rev-vdW-DF2 run on SNF₃ (space group Pnma), at 6 GPa finished: hole conductivity effective mass (directional harmonic mean) = 1.917 m₀